PET-OMAD-S (machine-learned potential) run on PtMgZnSb (space group No. 216) (remark: doubtful: the cell is unstable against strain in DFT) finished: C11 = 69.53 GPa, C12 = 103.8 GPa, C44 = -0.52 GPa
PET-MAD-S 1.6 (machine-learned potential) run on LaLiS₂ (space group No. 160) (remark: doubtful: the cell is unstable against strain in DFT) finished: C11 = 77.35 GPa, C12 = 21.89 GPa, C13 = 3.91 GPa, C33 = 64.06 GPa, C44 = -51.44 GPa
PET-OMat-S (machine-learned potential) run on Sn₂LiAgBr₆ (space group No. 146) finished: C11 = 17.76 GPa, C12 = 12.17 GPa, C13 = 7.09 GPa, C33 = 16.55 GPa, C44 = 2.91 GPa
PET-OMat-S (machine-learned potential) run on CuLi₄Si (space group No. 123) (remark: doubtful: the cell is unstable against strain in DFT) finished: C11 = 8.72 GPa, C12 = 33.05 GPa, C13 = 20.99 GPa, C33 = 34.29 GPa, C44 = 14.85 GPa
PET-OMAD-S (machine-learned potential) run on RuLuKH₆ (space group No. 216) finished: C11 = 106.6 GPa, C12 = 38.63 GPa, C44 = -31.92 GPa
SevenNet-0 (machine-learned potential) run on Au₂ScYMg (space group No. 119) finished: C11 = 54.72 GPa, C12 = 72.95 GPa, C13 = 61.04 GPa, C33 = 101.0 GPa, C44 = -2.07 GPa
PBEsol run on CdSnZn2Te4 (space group I-4) (remark: doubtful: the cell is unstable against strain in DFT) finished: C11 = 51.63 GPa, C12 = 37.28 GPa, C13 = 35.20 GPa, C33 = 44.18 GPa, C44 = -8.92 GPa
PBEsol run on MgAuPd (space group No. 107) (remark: doubtful: the cell is unstable against strain in DFT) finished: C11 = 103.1 GPa, C12 = 129.9 GPa, C13 = 121.0 GPa, C33 = 158.6 GPa, C44 = 65.28 GPa
SevenNet-0 (machine-learned potential) run on InSeF (space group P63mc) (remark: doubtful: the cell is unstable against strain in DFT) finished: C11 = 42.20 GPa, C12 = 119.7 GPa, C13 = 53.92 GPa, C33 = 89.60 GPa, C44 = 24.29 GPa
PET-OMat-S (machine-learned potential) run on NiAuP (space group No. 129) (remark: doubtful: the cell is unstable against strain in DFT) finished: C11 = 135.9 GPa, C12 = 90.17 GPa, C13 = 99.03 GPa, C33 = 178.7 GPa, C44 = -52.56 GPa
PBEsol run on RhLiSSe (space group No. 160) (remark: doubtful: the cell is unstable against strain in DFT) finished: C11 = 124.5 GPa, C12 = 47.94 GPa, C13 = 29.63 GPa, C33 = 71.31 GPa, C44 = -19.98 GPa
PET-OMat-S (machine-learned potential) run on AlGa₃N₃Sb (space group No. 156) (remark: doubtful: the cell is unstable against strain in DFT) finished: C11 = 195.5 GPa, C12 = 75.87 GPa, C13 = 26.59 GPa, C33 = 62.47 GPa, C44 = -77.92 GPa
MACE-MPA-0 (machine-learned potential) run on GaAuPt (space group No. 194) (remark: doubtful: the cell is unstable against strain in DFT) finished: C11 = 106.5 GPa, C12 = 246.2 GPa, C13 = 101.1 GPa, C33 = 235.6 GPa, C44 = 2.63 GPa
PET-OMAD-S (machine-learned potential) run on Cu₂LiGe (space group No. 225), constrained to the LiAg₂Ge lattice finished: C11 = 31.08 GPa, C12 = 23.86 GPa, C44 = -194.5 GPa
PET-OMAD-S (machine-learned potential) run on InB₃N₃As (space group No. 156) finished: C11 = 313.6 GPa, C12 = 87.06 GPa, C13 = 4.64 GPa, C33 = 2.70 GPa, C44 = -0.38 GPa
PBEsol run on AgBSe₂ (space group No. 122) (remark: doubtful: the cell is unstable against strain in DFT) finished: C11 = 125.7 GPa, C12 = 75.40 GPa, C13 = 71.83 GPa, C33 = 90.27 GPa, C44 = -21.76 GPa